Computed values

When the (110) surface of AgBa5Zn4 in P4/mmm (11.3 Å slab) is calculated with LDA, the D(E) averaged from about 0.2 eV below to about 0.2 eV above EF is 0.835 states/eV per atom.

We ran r2SCAN on Ca2Pd2Ge in C2/c and found that its D(E) averaged from about 0.2 eV below to about 0.2 eV above EF is 0.507 states/eV per atom.

When the (10-10) surface of Sn2GeSi in P-3m1 (14.6 Å film, hydrogen-capped) is calculated with PBEsol, the D(E) averaged from about 0.2 eV below to about 0.2 eV above EF is 0.059 states/eV per atom and the excess energy per unit surface area vs. the bulk and free H2 molecules is 0.068 J/m^2.

When CGe2Si2 in Cm is calculated with r2SCAN+rVV10, the D(E) averaged from about 0.2 eV below to about 0.2 eV above EF is 0.035 states/eV per atom.

We ran PBEsol on the (11-20) surface of CoCu3Ni in R3m (7.4 Å slab) and found that its D(E) averaged from about 0.2 eV below to about 0.2 eV above EF is 0.868 states/eV per atom, its spin polarization around the Fermi energy is -50.73 % and its max. atomic spin moment ms is 1.786 μB.

We ran v2-sregTM on the (001) surface of AlTa3 in Cmcm (9.3 Å slab) and found that its D(E) averaged from about 0.2 eV below to about 0.2 eV above EF is 0.789 states/eV per atom.

We ran r2SCAN on the (110) surface of FeHfIrTi in F-43m (8.8 Å slab) (remark: doubtful) and found that its D(E) averaged from about 0.2 eV below to about 0.2 eV above EF is 0.590 states/eV per atom, its spin polarization around the Fermi energy is -20.09 % and its max. atomic spin moment ms is 1.878 μB.

We ran r2SCAN on Pd4Ti4Zn in I4/mmm and found that its D(E) averaged from about 0.2 eV below to about 0.2 eV above EF is 0.832 states/eV per atom.

When the (11-20) surface of CuSiY in P-6m2 (16.3 Å slab) is calculated with HSE06, the D(E) averaged from about 0.2 eV below to about 0.2 eV above EF is 0.423 states/eV per atom.

When the (010) surface of Sc3Ta2NbC6 in C2/m (14.3 Å film) is calculated with PBEsol, the D(E) averaged from about 0.2 eV below to about 0.2 eV above EF is 0.248 states/eV per atom.

We ran r2SCAN on the (10-10) surface of CrNTa in P31m (4.4 Å slab) and found that its D(E) averaged from about 0.2 eV below to about 0.2 eV above EF is 0.448 states/eV per atom and its spin polarization around the Fermi energy is 43.05 %.

We ran MS0 on a film with its surfaces parallel to the (10-10) planes of CuPbY (~8 Å thick) and found that its D(E) averaged from about 0.2 eV below to about 0.2 eV above EF is 0.573 states/eV per atom.

When the (010) surface of MnPt2Zn8 in Immm (3.5 Å film) is calculated with optB88-vdW (remark: not the ground state), the D(E) averaged from about 0.2 eV below to about 0.2 eV above EF is 0.504 states/eV per atom and the max. atomic spin moment ms is 4.264 μB.

We ran PBEsol on Ag3GeSi2Y3 in P-62m and found that its D(E) averaged from about 0.2 eV below to about 0.2 eV above EF is 0.166 states/eV per atom.

When the (110) surface of Al2MgPdPt2Zr3 in Amm2 (6.9 Å slab) is calculated with optPBE-vdW, the D(E) averaged from about 0.2 eV below to about 0.2 eV above EF is 0.799 states/eV per atom.

When the (010) surface of TiTaW2 in Imm2 (9.0 Å film) is calculated with HSE06, the D(E) averaged from about 0.2 eV below to about 0.2 eV above EF is 0.599 states/eV per atom.